formula & symmetry & case & method & remark & result \\
\hline
alpha-SnO & P4/nmm & interstitial Pt & r²SCAN+rVV10 & - & Bader charge of the Pt atom in charge state 0 -1.07 e \\
GaAl7N8 & Cm & Pt on Al's site, an ordered alloy, on the 2a site with 4 N neighbours at a mean 1.90 Å & r²SCAN & - & Bader charge of the Pt atom in charge state +3 1.19 e; Bader charge of the Pt atom in charge state +2 1.03 e; Bader charge of the Pt atom in charge state +1 0.85 e; Bader charge of the Pt atom in charge state 0 0.64 e; Bader charge of the Pt atom in charge state -1 0.30 e; Bader charge of the Pt atom in charge state -2 -0.12 e \\
anatase TiO₂ & I4₁/amd & Pt on the Ti site & r²SCAN & - & Bader charge of the Pt atom in charge state +4 2.16 e; Bader charge of the Pt atom in charge state +3 2.14 e; Bader charge of the Pt atom in charge state +2 2.06 e; Bader charge of the Pt atom in charge state +1 1.92 e; Bader charge of the Pt atom in charge state 0 1.75 e; Bader charge of the Pt atom in charge state -2 1.04 e \\
alpha-GeTe & R3m & Pt on the Ge site & r²SCAN+rVV10 & this charge state isn't settled & Bader charge of the Pt atom in charge state 0 -0.33 e; Bader charge of the Pt atom in charge state -2 -0.60 e \\